compound	space group	method	result
C₁₃H₁₉ClO₃	#2	r2SCAN+rVV10	mh at 11° to [001] 19 m_e
NdCdGa	P-62m	DFT-r2SCAN	resistivity × MFP, worst axis 173 ×10⁻¹⁶ Ω m²
BiF4	I41/amd	DFT-r2SCAN	elastic tensor component C11 169 GPa; elastic tensor component C12 49.0 GPa; elastic tensor component C13 39.1 GPa; elastic tensor component C33 38.7 GPa; elastic tensor component C44 16.7 GPa; elastic tensor component C66 16.3 GPa
LaPdCu4	P-6m2	DFT-r2SCAN	real part of the dielectric function at 633 nm -4.2; dielectric loss factor ε″ at 633 nm wavelength 12
Pd2InGa	P4/mmm	DFT-r2SCAN	interband ε2 at 3 eV 8.9; interband ε2 at 5 eV 7.5
PuScRb₂Se₄	#10	r2SCAN+rVV10	magnetization M 0.62 μ_B/atom
CaPtCuAl5	Imm2	DFT-r2SCAN	Pt 5d electron count per atom (filled states) 9.1; occupied Pt 5d band center relative to the Fermi level -4.58 eV; Cu 3d electron count per atom (filled states) 9.7; occupied Cu 3d band center relative to the Fermi level -4.11 eV; Al 3p electron count per atom (filled states) 2.3; occupied Al 3p band center relative to the Fermi level -3.71 eV
Li2PtH2	Immm	DFT-r2SCAN	density of states at the Fermi energy 0.069 per eV per atom
Tm₂PmCs₃Te₆	#12	r2SCAN+rVV10	conduction-band effective mass 0.46 m_e
N₂H₈MnCl₆	#87	r2SCAN+U+rVV10	magnetization M 0.00 μ_B/atom
AlSc₃O	#221	DFT-r2SCAN	real part of the dielectric function at 633 nm 2.0; dielectric loss factor ε″ at 633 nm wavelength 27
Cd₂SbP₂I	#15	r2SCAN+rVV10	Vzz at the P nucleus -6.92 ×10²¹ V/m²; EFG asymmetry parameter η at the P site 0.67; Vzz at the I nucleus -21.3 ×10²¹ V/m²; EFG asymmetry parameter η at the I site 0.34; I quadrupolar coupling constant CQ (absolute value) 355 MHz; highest I NQR frequency 104 MHz